With r2SCAN+rVV10, we obtain for a free-standing (011) film of 8 cation layers cut from polar orthorhombic (Pca21) HfO2 (polar axis c, bare, faces named by its polarization as cut) (remark: not checked against measurements; the film left that phase as it relaxed, and what it became depends on the search) a surface excess stress per side of the slab, parallel to the 5.22 Å cell axis (negative if compressive) of -4.99 N/m, a surface excess stress per side of the slab, at right angles to the 5.22 Å cell axis (negative if compressive) of 10.54 N/m and an excess shear stress per face along the 5.22 Å cell edge (absolute value) of 0.02 N/m.